{"compound": "ferruccite (NaBF₄)", "method": "RPBE", "remark": "doubtful", "hole effective mass mh* harmonically averaged over directions [m_0]": 7.588}
{"compound": "monoclinic MgSnO₂", "space_group": "Pm", "system": "pressurized to 7.5 GPa", "method": "PBE+D3(BJ)", "remark": "doubtful", "hole effective mass mh* harmonically averaged over directions [m_0]": 2.633}
{"compound": "rhombohedral MgGeO₃", "space_group": "R32", "system": "+1.6% (112̄0) biaxial strain", "method": "PBE", "remark": "doubtful", "hole effective mass mh* harmonically averaged over directions [m_0]": 2.399}
{"compound": "hexagonal GaSc₅N₆", "space_group": "P6̄m2", "system": "ε_[0001] = +1.5%, uniaxial", "method": "PBEsol", "hole effective mass mh* harmonically averaged over directions [m_0]": 0.295, "ΔE vs. the undeformed cell [meV/atom]": 2.385, "uniaxial normal stress (compression negative) [GPa]": 3.961}
{"compound": "Cd3ZnTe4", "space_group": "Cm", "system": "+3% biaxial strain in the (001) plane, other dimensions held", "method": "LDA", "hole effective mass mh* harmonically averaged over directions [m_0]": 0.154, "ΔE vs. the undeformed cell [meV/atom]": 17.23, "average in-plane normal stress (+ tensile, − compressive) [GPa]": 2.677}
{"compound": "monoclinic ordered Sn₀.₆₂₅Ge₀.₃₇₅O", "space_group": "Cm", "system": "pressurized to 1 GPa", "method": "r2SCAN+rVV10", "hole effective mass mh* harmonically averaged over directions [m_0]": 1.110}
{"compound": "monoclinic ordered Ga₀.₅Al₀.₅As", "space_group": "Cm", "system": "ε_[100] = +0.8%, uniaxial", "method": "TPSS", "hole effective mass mh* harmonically averaged over directions [m_0]": 0.175}
{"compound": "LaAlO3", "space_group": "I4/mcm", "system": "+4.5% shear strain between [110] and [001]", "method": "PW91", "remark": "doubtful", "hole effective mass mh* harmonically averaged over directions [m_0]": 1.006}
{"compound": "TaNbO5", "space_group": "Pm", "system": "-3% uniaxial strain along [001]", "method": "vdW-DF-cx", "hole effective mass mh* harmonically averaged over directions [m_0]": 1.914}
{"compound": "rhombohedral TlGeI₃", "space_group": "R3m", "system": "ε_[0001] = -0.8%, uniaxial", "method": "LDA", "hole effective mass mh* harmonically averaged over directions [m_0]": 0.227}
{"compound": "monoclinic LaLuSe₃", "space_group": "P2₁/m", "method": "PBEsol+D3(BJ)", "remark": "doubtful: it relaxed to a cell whose proportions differ from the given one's by over 8%", "hole effective mass mh* harmonically averaged over directions [m_0]": 0.856}
{"compound": "trigonal CdHgZn₂Se₄", "space_group": "P3m1", "system": "in the CdHgZn₂S₄ lattice", "method": "LDA", "hole effective mass mh* harmonically averaged over directions [m_0]": 0.162}
{"compound": "PbSrTi2O6", "space_group": "Fm-3m", "method": "LDA", "remark": "doubtful", "hole effective mass mh* harmonically averaged over directions [m_0]": 0.943}
{"compound": "orthorhombic Al₂NP", "space_group": "Pmn2₁", "method": "PBE+D3(BJ)", "remark": "doubtful", "hole effective mass mh* harmonically averaged over directions [m_0]": 0.364}
{"compound": "rhombohedral ScZnAlO₄", "space_group": "R3m", "system": "+1.5% (0001) biaxial strain", "method": "PBE", "remark": "doubtful", "hole effective mass mh* harmonically averaged over directions [m_0]": 1.737}
{"compound": "cubic Sn₃As₄", "space_group": "P4̄3m", "method": "PBE", "hole effective mass mh* harmonically averaged over directions [m_0]": 0.395, "Voigt–Reuss–Hill shear modulus [GPa]": 20.30, "Young's modulus E in the Hill approximation [GPa]": 51.08, "C11 [GPa]": 54.36, "C12 [GPa]": 25.63}
{"compound": "orthorhombic ordered Hf₀.₂₅Ti₀.₇₅O₂", "space_group": "Immm", "system": "+0.75% (001) biaxial strain", "method": "PBEsol", "hole effective mass mh* harmonically averaged over directions [m_0]": 2.320, "ΔE vs. the undeformed cell [meV/atom]": 2.117, "average in-plane normal stress (+ tensile, − compressive) [GPa]": 4.498}
{"compound": "monoclinic ordered Zr₀.₂₅Ti₀.₇₅O₂", "space_group": "Cm", "method": "PBE", "remark": "doubtful", "hole effective mass mh* harmonically averaged over directions [m_0]": 4.564}
{"compound": "tetragonal AlSiGeTaO₈", "space_group": "I4̄m2", "system": "+1% (001) biaxial strain", "method": "r2SCAN", "remark": "doubtful", "hole effective mass mh* harmonically averaged over directions [m_0]": 1.446}
{"compound": "trigonal Sn₃S₄Se₂", "space_group": "P3̄m1", "method": "PBE+D3(BJ)", "hole effective mass mh* harmonically averaged over directions [m_0]": 0.585}
{"compound": "monoclinic GeSn₂N₄", "space_group": "Pm", "method": "PBE", "remark": "doubtful", "hole effective mass mh* harmonically averaged over directions [m_0]": 2.346}
{"compound": "tetragonal Sr₂PbTi₃O₉", "space_group": "P4/mmm", "system": "pressurized to 4 GPa", "method": "PBE", "remark": "doubtful", "hole effective mass mh* harmonically averaged over directions [m_0]": 1.458}
{"compound": "monoclinic CaPbZrTiO₆", "space_group": "Pm", "method": "PBE", "remark": "doubtful", "hole effective mass mh* harmonically averaged over directions [m_0]": 2.445}
{"compound": "tetragonal YGaN₂", "space_group": "P4̄m2", "system": "ε_[001] = +0.75%, uniaxial", "method": "PBE", "hole effective mass mh* harmonically averaged over directions [m_0]": 1.499, "ΔE vs. the undeformed cell [meV/atom]": 0.194, "uniaxial normal stress (compression negative) [GPa]": 0.596}
{"compound": "trigonal TiSiC₂", "space_group": "P3m1", "method": "LDA", "remark": "doubtful", "hole effective mass mh* harmonically averaged over directions [m_0]": 1.875}
{"compound": "Al3B4N7", "space_group": "Cm", "system": "at 2 GPa", "method": "vdW-DF-C09", "hole effective mass mh* harmonically averaged over directions [m_0]": 1.219}
{"compound": "monoclinic Y₂GeSiO₇", "space_group": "Cm", "system": "ε_[001] = +2%, uniaxial", "method": "WC", "remark": "doubtful", "hole effective mass mh* harmonically averaged over directions [m_0]": 3.403}
{"compound": "monoclinic ordered AlP₀.₈₇₅As₀.₁₂₅", "space_group": "Cm", "system": "+2% (010) biaxial strain", "method": "PBE", "remark": "doubtful", "hole effective mass mh* harmonically averaged over directions [m_0]": 0.369}
{"compound": "monoclinic Sr₂CP₂Cl₂", "space_group": "C2/m", "system": "-1% (001) biaxial strain", "method": "LDA", "hole effective mass mh* harmonically averaged over directions [m_0]": 0.709, "ΔE vs. the undeformed cell [meV/atom]": 0.525, "average in-plane normal stress (+ tensile, − compressive) [GPa]": -0.344}
{"compound": "trigonal WTeMoO₉", "space_group": "P3m1", "method": "PBEsol", "remark": "doubtful", "hole effective mass mh* harmonically averaged over directions [m_0]": 1.504}
{"compound": "HfSiC2", "space_group": "P3m1", "system": "+2% uniaxial strain along [0001], other dimensions held", "method": "r2SCAN", "hole effective mass mh* harmonically averaged over directions [m_0]": 0.807, "ΔE vs. the undeformed cell [meV/atom]": 4.098, "uniaxial normal stress (compression negative) [GPa]": 5.255}
{"compound": "trigonal ordered Mg₀.₂₅Zn₀.₇₅O", "space_group": "P3m1", "system": "+1.5% (0001) biaxial strain", "method": "PBE+D4", "hole effective mass mh* harmonically averaged over directions [m_0]": 0.803}